a-Zr0.50Si0.50/Si interface model 3 with P_Si in plane 3 (site 1, 4 Si in the first shell) / a tunnelling model on r2SCAN (VASP, relaxed) / log₁₀ of contact resistivity ρc in Ω-cm² -9.54
(10-12) ruthenium grain boundary (form 2) containing an interstitial sulfur impurity at position 1 / PET-MAD (a learned potential) / segregation energy per point defect -2.43 eV / grain boundary energy (GBE) 0.41 J m-2 / grain boundary excess volume 0.270 angstrom
O on Be(0001) under +1% strain / r2SCAN (our DFT code, free layers: 2, k points: 12, layers: 4) / O adsorption energy at 1/4 ML coverage -4.08 eV / differential adsorption energy of oxygen on going from 1/4 to 1/2 monolayer -4.11 eV
Σ13(510) grain boundary in Mo with C at interstitial sites 1 and 3 / LDA (CP2K, unrelaxed, basis: double-ζ polarised) / resistance-area product 0.8365 fΩ m²